{"compound": "FeSeBr7", "space_group": "Pc, no. 7", "method": "r2SCAN+U+rVV10 shifted to the HSE06 gap", "refractive index at long wavelengths": 2.21, "electronic permittivity": 4.90, "refractive index at 589 nm": 2.46, "birefringence at long wavelengths": 0.100, "birefringence at 589 nm": 0.121, "Abbe number": 5.0}
{"compound": "Ca2CuO2Br2", "space_group": "I4/mmm, no. 139", "method": "r2SCAN+rVV10 shifted to the HSE06 gap", "refractive index at long wavelengths": 1.99, "electronic permittivity": 3.97, "refractive index at 589 nm": 2.08, "birefringence at long wavelengths": 0.223, "birefringence at 589 nm": 0.303, "Abbe number": 14}
{"compound": "NaAg2SnF8", "space_group": "P2/m, no. 10", "method": "r2SCAN+rVV10 shifted to the HSE06 gap", "refractive index at long wavelengths": 1.97, "electronic permittivity": 3.88, "refractive index at 589 nm": 1.28, "birefringence at long wavelengths": 1.065, "birefringence at 589 nm": 1.091, "onset of direct absorption at 1 per μm [eV]": 1.22}
{"compound": "KBe2ScF8", "space_group": "C2/m, no. 12", "method": "r2SCAN shifted to the HSE06 gap", "refractive index at long wavelengths": 1.36, "electronic permittivity": 1.85, "refractive index at 589 nm": 1.37, "birefringence at long wavelengths": 0.010, "birefringence at 589 nm": 0.010, "Abbe number": 100}